* gaseous SeH(NEtMe), name: (ethylmethylamido)hydridoselenium: binary-encounter-Bethe (BEB) theory on G0W0 levels//ωB97X-D3(BJ) (remark: not checked against measurements) total electron-impact ionization cross section at 10 eV 0.363 Å², total electron-impact ionization cross section at 12 eV 1.15 Å², total electron-impact ionization cross section at 15 eV 2.92 Å², total electron-impact ionization cross section at 20 eV 6.58 Å², total electron-impact ionization cross section at 30 eV 11.7 Å², total electron-impact ionization cross section at 50 eV 15.6 Å²
* AlN, H interstitial next to Zn at the Al position, charge +1, spin 1/2, about Cs symmetry, nucleus: Zn with 1 H at 1.85 Å, 3 N at 1.89 to 2.04 Å and 2 Al at 2.62 to 2.63 Å, part of the defect, 2.04 Å from the atom with the most spin: r2SCAN on HSE06 geometries (remark: the isotropic part lacks core polarization) isotropic ⁶⁷Zn hyperfine coupling a -61.6 MHz, axial ⁶⁷Zn hyperfine coupling b (A∥ = a + 2b) 8.27 MHz